DFT results

Formula; Space group; Method; Remark; Pb3SSe2–Pb3STe2 mixing energy (I4/mmm endmembers as reference) [meV atom⁻¹]
orthorhombic Pb6S2SeTe3; Amm2; PET-MAD-S 1.6 (machine-learned potential); doubtful: the cell and its end members may not have kept one structure; 11.22